At the OFR2 level, a neutral Ti antisite on the Si site (next to 5 Si, 1 Ti, 3 W and 1 Zr) in W$_{2}$TiZrSi$_{8}$ (space group C222) (vs. pure elements, 24 atoms/cell) (remark: doubtful: it includes the strain energy of another functional's geometry) shows a formation enthalpy of 0.47 eV.
According to HSE06, ZnTl$_{2}$F$_{4}$ (space group I4/mmm) has a computed minimum direct band gap of 4.915 eV.